Calculated properties

Ag2Ba3P4 (C2/m) by DFT-PBEsol => mean distance from the P site to its 3 nearest neighbours 2.445 Å